First-principles data

Q: What does r2SCAN give for a (11-20) slab of ZrTiNi2Ge2 (space group No. 160) (4.0 Å film)?
A: The electron affinity is 3.76 eV.

Q: What does PBEsol give for W6Ag (space group No. 12)?
A: The bulk modulus is 290 GPa.

Task: estimate the WC result for a (100) slab of BaNi3P2 (space group No. 12) (19.8 Å film).
Answer: work function 2.77 eV

Task: estimate the PBEsol result for La3AlO (space group Cmcm).
Answer: density of states within about 0.4 eV of the Fermi level 0.876 states/eV per atom